Simulation summary

DFT-r2SCAN gives MgPd2Zn2 intermetallic (space group C2/m) a colour CIELAB (L*) of 85, a colour CIELAB (a*) of -1, a colour CIELAB (b*) of 16 and a colour CIELAB (C*) of 16.
r2SCAN+rVV10 gives the 121Sb Mössbauer resonance in Cs3Sb2Br9 (space group P-3m1) an isomer shift against InSb (Sb) of -8.65 mm/s, a quadrupole coupling (Sb) of 1.74 mm/s, a field gradient Vzz (Sb) of -3.96 ×10²¹ V/m² and a field gradient's asymmetry (Sb) of 0.00.